DFT results

Ca4MgIn3 in R-3m / r²SCAN / perceptual lightness L* 80 / a* value -3 / CIE b* -5 / CIELAB chroma C* 5
Ag2Au3Pd in Fddd / r²SCAN / perceptual lightness L* 82 / a* value 1 / CIE b* 9 / CIELAB chroma C* 9
Ba2FeCmO6 in Fm-3m / r2SCAN+U / perceptual lightness L* 43 / a* value 25 / CIE b* 14 / CIELAB chroma C* 29
CaIn4LaPd2 in Amm2 / r²SCAN / perceptual lightness L* 79 / a* value -2 / CIE b* 0.00 / CIELAB chroma C* 2
Pd2ScY3 in Immm / r²SCAN / perceptual lightness L* 75 / a* value 5 / CIE b* 9 / CIELAB chroma C* 10
Ag4In7Zn in P-3m1 / r²SCAN / perceptual lightness L* 93 / a* value 0.00 / CIE b* 0.00 / CIELAB chroma C* 0.00
CuPd2Pt6 in P-6m2 / r²SCAN / perceptual lightness L* 87 / a* value 2 / CIE b* 2 / CIELAB chroma C* 3
Nb4ZnB in P4/mcc / r²SCAN / perceptual lightness L* 81 / a* value 0.00 / CIE b* 3 / CIELAB chroma C* 3